Simulation summary

r²SCAN run on Y5CoZn4 (P4/mmm) finished: nearest neighbours (Y–Co) = 2.98 Å, nearest neighbours (Y–Zn) = 3.07 Å
r²SCAN+rVV10 run on Li3PmTm2Te6 (C2/m) (remark: 4f levels left out) finished: energy above hull = 3 meV/atom, density = 6.20 g/cm³, formation energy with spin-orbit coupling = -1.496 eV/atom